DFT results

LiMg (Amm2), neutral point defect H_i, (10-10) biaxial strain ε = -1.5%, 32-atom cell, Li-rich limit by MACE-MPA-0 (machine-learned potential) -> formation energy E_f -0.4 eV
antiferrodistortive strontium titanium trioxide, neutral point defect v_O (6-fold site), 40-atom supercell, referenced to the pure elements by revTPSS (remark: doubtful: it includes the strain energy of another functional's geometry) -> formation energy E_f 5.5 eV
WN (tungsten mononitride) (P3m1), neutral point defect B_i, (0001) biaxial strain ε = +1%, 36-atom cell, W-rich limit by rev-vdW-DF2 (remark: doubtful: it includes the strain energy of another functional's geometry) -> formation energy E_f 3.5 eV
SnSi4C5 (I-4m2), neutral Si-on-C antisite (site 1 of 3), 50-atom cell, from the pure elements by PBE -> formation energy E_f 3.2 eV
MoSi2-type FeAl2, neutral point defect C_i, 27-atom supercell, referenced to the pure elements by PBE (remark: doubtful: it includes the strain energy of another functional's geometry) -> formation energy E_f 2.8 eV
Zr3Si3N8 (R3), neutral N interstitial, 28-atom cell, from the pure elements by r2SCAN -> formation energy E_f 2.9 eV
MgCdTe2 (P-4m2), neutral Cd-on-Mg antisite, 32-atom cell, from the pure elements by PBEsol -> formation energy E_f 0.9 eV
moncheite (platinum ditelluride), neutral point defect v_Pt, supercell of 27 atoms, under tellurium-rich conditions by MACE-MPA-0 (machine-learned potential) (remark: doubtful: it includes the strain energy of another functional's geometry) -> formation energy E_f 0.2 eV
Pb4SnS4Te (Cm), neutral point defect O_i, 30-atom supercell, referenced to the pure elements by SCAN (remark: doubtful: it includes the strain energy of another functional's geometry) -> formation energy E_f -0.7 eV
TaNb2C3 (P-3m1), neutral C vacancy (next to 3 Nb and 3 Ta), 24-atom cell, from the pure elements by SevenNet-0 (machine-learned potential) -> formation energy E_f 0.5 eV
HfTaSi (Pnma), neutral point defect v_Hf, 24-atom supercell, referenced to the pure elements by SevenNet-0 (machine-learned potential) -> formation energy E_f 3.4 eV
CdZnSSe (P3m1), neutral point defect Se_S (next to 4 Zn), 32-atom supercell, referenced to the pure elements by PBE -> formation energy E_f 0.0 eV
Hf2Ti5N7 (P-1), neutral point defect v_N (site 4 of 4), 28-atom supercell, referenced to the pure elements by PBEsol -> formation energy E_f 3.1 eV
GaAlAs2 (P3m1), neutral point defect v_As (next to 1 Al and 3 Ga), referenced to the elemental phases, 32 atoms per supercell, biaxial ε∥ = +2.4% in (0001) by PBE -> formation energy E_f 3.1 eV
ZB indium monoarsenide, neutral point defect v_As, supercell of 32 atoms, under indium-rich conditions by PBE -> formation energy E_f 2.1 eV
TaWSi4 (Cmmm), neutral point defect Ta_Si (next to 5 Si, 2 Ta and 3 W), 36-atom supercell, referenced to the pure elements by PBEsol -> formation energy E_f 2.4 eV
Ge3Si3N8 (C2), neutral point defect v_Ge (site 2 of 2), 28-atom supercell, referenced to the pure elements by PBE+D2 (remark: doubtful: it includes the strain energy of another functional's geometry) -> formation energy E_f 8.3 eV
Hf5ZrN6 (P2/m), neutral N interstitial, 24-atom cell, from the pure elements by LDA (remark: doubtful: it includes the strain energy of another functional's geometry) -> formation energy E_f 2.1 eV
Cd3SSe2 (Cm), neutral S vacancy (site 1 of 2), 36-atom cell, from the pure elements by r2SCAN -> formation energy E_f 3.1 eV
ScGaAl2P4 (P4/mmm), neutral point defect v_P (next to 4 Al, 1 Ga and 1 Sc), referenced to the elemental phases, 32 atoms per supercell, biaxial ε∥ = +3% in (001) by vdW-DF-cx (remark: doubtful: it includes the strain energy of another functional's geometry) -> formation energy E_f 1.3 eV
Mg2Zn3S5 (Cm), neutral Mg-on-Zn antisite (site 3 of 3), 30-atom cell, from the pure elements by PBEsol -> formation energy E_f -1.2 eV
GeSi7 (P1), neutral point defect Ge_Si (site 3 of 7), supercell of 32 atoms, under germanium-rich conditions by PBE (remark: doubtful: it includes the strain energy of another functional's geometry) -> formation energy E_f 0.1 eV
WMoSe4 (P-6m2), neutral Se vacancy (next to 3 Mo), 24-atom cell, from the pure elements by PW91 (remark: doubtful: it includes the strain energy of another functional's geometry) -> formation energy E_f 2.7 eV
KBa2Nb3O9 (P-3m1), neutral point defect v_O (site 1 of 2), 30-atom supercell, referenced to the pure elements by SevenNet-0 (machine-learned potential) -> formation energy E_f 5.6 eV